First-principles data

InGaAl2P4 (space group Amm2) by PET-MAD-S 1.6 (machine-learned potential) → enthalpy of formation -0.6 eV atom⁻¹
ErNbO4 (space group I-4m2), +1.5% biaxial strain in the (001) plane by DFT-PBEsol → magnetic moment 0.5 μ_B/atom
LaScGe (space group I4/mmm) by DFT-PBEsol → V/N 25 A^3/atom
WSeTe, sheet, +2% biaxial strain in its plane by WC → electron band mass 0.33 m_0